{"compound": "iron aluminum germanide Fe₆AlGe", "space_group": "P4/mmm", "method": "r2SCAN", "magnetic moment per atom [μ_B/atom]": 1.8}
{"compound": "SrGeMoO₅", "space_group": "C2/c", "method": "r²SCAN+U", "magnetic moment per atom [μ_B/atom]": 0.0}
{"compound": "ZrNi₄ intermetallic", "space_group": "C2/m", "method": "r2SCAN", "magnetic moment per atom [μ_B/atom]": 0.1}
{"compound": "sodium silver copper fluoride NaAg₂CuF₆", "space_group": "P2₁/c", "method": "r²SCAN+U", "magnetic moment per atom [μ_B/atom]": 0.2}
{"compound": "LiTiP₂O₇", "space_group": "P2₁", "method": "r²SCAN+U", "magnetic moment per atom [μ_B/atom]": 0.1}
{"compound": "potassium iron niobium telluride KFeNbTe₃", "space_group": "P2₁/m", "method": "r²SCAN+rVV10", "magnetic moment per atom [μ_B/atom]": 0.3}
{"compound": "thallium copper nickel fluoride Tl₂CuNiF₆", "space_group": "P4/mmm", "method": "r²SCAN+U", "magnetic moment per atom [μ_B/atom]": 0.0}
{"compound": "Ti₃Fe₂Zn intermetallic", "space_group": "P4/mmm", "method": "r2SCAN", "magnetic moment per atom [μ_B/atom]": 0.0}